Computed values

When the aqueous cleavage of the Si-P bond of SiF3-PH2 (a cluster model of phosphorus-doped silicon) by HF (explicit solvation by 3 further H2O, 1 mol dm⁻³ etchant, by an associative mechanism) is calculated with LC-ωPBE-D3(BJ)/SMD//B3LYP-D4 (remark: this method missed its lab check), the ΔG(separated reactants → reactant complex) at 25 °C is 36.6 kJ/mol, the relative Gibbs free energy of TS1 (Si-F bond forming and 2 H transfers, 25 °C, separated reactants set to zero) is 37.7 kJ/mol, the free energy of intermediate 1 (adduct) at 25 °C with respect to the separated reactants is 5.1 kJ/mol, the free energy of the second transition state (2 hydrogen transfers) with respect to the isolated reactants at 25 °C is 25.7 kJ/mol, the G_rel of intermediate 2 (adduct, 25 °C, reference: reactants at infinite separation) is -25.8 kJ/mol and the G(TS3, Si-O forming) − G(separated reactants) at 25 °C is -15.1 kJ/mol.
We ran DLPNO-CCSD(T)/CBS//B3LYP-D4 plus ωB97M-V/SMD solvation on aqueous H2O2 oxidation of SiF3-CH2SiH3 at its Si-C bond (cluster model of SiC or SiCO) (multistep oxidation in 1 M etchant with 3 extra explicit solvent waters) (remark: this method missed its lab check) and found that its ΔG(separated reactants → reactant complex) at 25 °C is 35.7 kJ/mol, its free energy of the adduct intermediate relative to the isolated reactants at 25 °C is 63.8 kJ/mol, its Gibbs energy of the second transition state relative to the separated reactants (Si-O forms, C-O forms, Si-C breaks, O-O breaks and H transfer, 25 °C) is 128.6 kJ/mol and its ΔG of the product complex vs. separated reactants (25 °C) is -274.2 kJ/mol.
When the combined attack of H3PO4(aq) and H3O⁺(aq) that cleaves the Si–N bond in silicon nitride modeled as the cluster Si(NH2)(OH)2-NH2 (microsolvated by 3 additional H2O, c(preassociated etchant) = 1 mol/L, associative path) is calculated with ωB97M-V/C-PCM//B3LYP-D4 (remark: this method missed its lab check), the ΔG(separated reactants → reactant complex) at 25 °C is -14.1 kJ/mol, the ΔG_TS1 relative to the sum of the isolated reactants (Si–O bond making, T = 25 °C) is -12.7 kJ/mol, the free energy of the adduct intermediate relative to the isolated reactants at 25 °C is -85.2 kJ/mol, the Gibbs energy of the Si–N cleavage/H-transfer transition state TS2 at 25 °C relative to the reactants at infinite separation is -56.0 kJ/mol and the ΔG of the product complex vs. separated reactants (25 °C) is -137.1 kJ/mol.
We ran ωB97M-V/C-PCM//B3LYP-D4 on the aqueous cleavage of the Si-O bond of Si-OH at a corner of the cage Si4O6, whose other corners bear H (a cluster model of SiO2) by OH⁻ (explicit solvation by 3 further H2O, 1 mol dm⁻³ etchant, by an associative mechanism) (remark: this method missed its lab check) and found that its ΔG(separated reactants → reactant complex) at 25 °C is -37.4 kJ/mol, its relative Gibbs free energy of TS1 (Si-O bond forming and 2 H transfers, 25 °C, separated reactants set to zero) is 24.0 kJ/mol, its free energy of intermediate 1 (adduct) at 25 °C with respect to the separated reactants is -29.1 kJ/mol, its Gibbs free energy change from the free reactants to the second transition state (formation of the Si–O bond and 2 hydrogen transfers) at 25 °C is 28.4 kJ/mol, its G_rel of intermediate 2 (adduct, 25 °C, reference: reactants at infinite separation) is -12.5 kJ/mol and its relative Gibbs energy of TS3 (Si-O scission, 25 °C, separated reactants = 0) is -8.5 kJ/mol.